Calculated properties

ordered Hf0.25Zr0.5Ti0.25Se2 (space group P2/m, monoclinic) | r2SCAN+D3(BJ) | E_f: -1.50 eV atom⁻¹
rocksalt calcium selenide (0 0 1) (space group Fm-3m, cubic), 11.8 Å film | PBEsol | γ_surf: 0.43 J m-2